{"formula": "Ag6Ti2SnS9", "sg": "R3", "xc": "DFT (r2SCAN)", "magnetization M [μ_B/atom]": 0.00}
{"formula": "HfMnHg2", "sg": "P4/nmm", "xc": "DFT (r2SCAN)", "magnetization M [μ_B/atom]": 0.00}
{"formula": "Sb4OS3Br4", "sg": "P1", "xc": "DFT (r2SCAN)", "magnetization M [μ_B/atom]": 0.00}
{"formula": "ThAgPO", "sg": "C2/m", "xc": "DFT (r2SCAN)", "calculated band gap [eV]": 0.52}
{"formula": "La2Be30Si3", "sg": "P-6", "xc": "DFT-PBEsol", "volume per atom [Å^3/atom]": 10.2}
{"formula": "Mg6ZrO8", "sg": "Fm-3m", "xc": "DFT (r2SCAN)", "volume per atom [Å^3/atom]": 10.5}
{"formula": "InAl4N5(10-1) surface", "sg": "P21", "xc": "DFT (r2SCAN)", "surface energy σ [J/m²]": 2.35}
{"formula": "Ac2AsP", "sg": "R-3m", "xc": "r²SCAN+rVV10", "shear modulus μ [GPa]": 43, "Young's modulus [GPa]": 108}
{"formula": "MgB7", "sg": "Cmmm", "xc": "r²SCAN+rVV10", "magnetization M [μ_B/atom]": 0.00}
{"formula": "Pt3Ga5", "sg": "I4/m", "xc": "DFT (r2SCAN)", "ρ [g/cm^3]": 11.63, "energy above the convex hull of competing phases [meV atom⁻¹]": 48, "cohesive energy [eV/atom]": 4.51, "D(EF) [per eV per atom]": 0.34}
{"formula": "Ba2CuTaNb2O10", "sg": "P4/mmm", "xc": "DFT (r2SCAN)", "ρ [g/cm^3]": 5.64, "energy above the convex hull of competing phases [meV atom⁻¹]": 67, "cohesive energy [eV/atom]": 6.45}
{"formula": "Bi2NiO4", "sg": "P42/mbc", "xc": "DFT (r2SCAN)", "ρ [g/cm^3]": 8.15, "energy above the convex hull of competing phases [meV atom⁻¹]": 34, "cohesive energy [eV/atom]": 4.16}
{"formula": "AgFeO2", "sg": "Pna21", "xc": "DFT (r2SCAN)", "magnetization M [μ_B/atom]": 0.00}
{"formula": "BeGa2O4", "sg": "R-3", "xc": "r²SCAN+rVV10", "effective mass of electrons [mₑ]": 0.39}
{"formula": "Li7Ag2Ta15O44", "sg": "R3", "xc": "r²SCANh", "magnetization M [μ_B/atom]": 0.00}
{"formula": "Ti3Fe9Al4", "sg": "P4/mmm", "xc": "DFT (r2SCAN)", "ΔHf [eV/atom]": -0.22}
{"formula": "LiMgBN2", "sg": "I-4m2", "xc": "DFT (r2SCAN)", "shear modulus μ [GPa]": 26, "Young's modulus [GPa]": 70}
{"formula": "SrLaY4O8", "sg": "Pmn21", "xc": "DFT (r2SCAN)", "volume per atom [Å^3/atom]": 14.6}
{"formula": "K2MgSiO4", "sg": "Pca21", "xc": "hybrid DFT (HSE06)", "calculated minimum vertical gap between the valence and conduction bands [eV]": 5.88}
{"formula": "Ni3B(010) surface", "sg": "Pnma", "case": "no spin", "xc": "DFT (r2SCAN)", "surface energy σ [J/m²]": 2.66}
{"formula": "Ba6SrCuSn8O24", "sg": "Cmcm", "xc": "r²SCANh", "ΔHf [eV/atom]": -2.30}
{"formula": "TbIrP(110) surface", "sg": "I41md", "xc": "DFT (r2SCAN)", "work function [eV]": 3.85}
{"formula": "Mg4PoSe3", "sg": "P-6m2", "xc": "r²SCAN+rVV10", "shear modulus μ [GPa]": 31, "Young's modulus [GPa]": 80}
{"formula": "Pb(CO3)2", "sg": "P21/c", "xc": "DFT (r2SCAN)", "ΔHf [eV/atom]": -1.21}
{"formula": "Y3Pt4(41-50) surface", "sg": "R-3", "xc": "DFT (r2SCAN)", "surface energy σ [J/m²]": 1.32}
{"formula": "Sr2Ta2O7", "sg": "Cmc21", "xc": "r²SCAN+rVV10", "ΔHf [eV/atom]": -3.38}
{"formula": "TlScZr2Se6(0001) surface", "sg": "P-31m", "xc": "DFT (r2SCAN)", "remark": "may be polar", "surface energy σ [J/m²]": 0.19}
{"formula": "Y4InN3", "sg": "P63/mmc", "xc": "DFT (r2SCAN)", "volume per atom [Å^3/atom]": 17.9}
{"formula": "Cu5Hg2BeGe2Te10", "sg": "C2", "xc": "DFT (r2SCAN)", "volume per atom [Å^3/atom]": 27.6}
{"formula": "Hf2Nb3AlSi2As", "sg": "Pnma", "xc": "DFT (r2SCAN)", "ΔHf [eV/atom]": -0.74}
{"formula": "CsAgHfSe2S", "sg": "Pnma", "xc": "DFT (r2SCAN)", "high-frequency dielectric constant ε∞ (r2SCAN)": 6.58}
{"formula": "Ca2Ir2Al(11-1) surface", "sg": "C2/c", "xc": "RPBE", "remark": "on (11−1), nearest to Ir", "activation barrier Ea for dissociating gaseous N2 on the surface, calculated with the RPBE functional [eV]": 1.64, "dissociation barrier of adsorbed N2 (RPBE) [eV]": 2.44, "RPBE transition-state energy for N2 dissociation [eV]": 1.64, "dissociative chemisorption energy of N2 with fragments on neighbouring sites at the RPBE level [eV]": -0.03}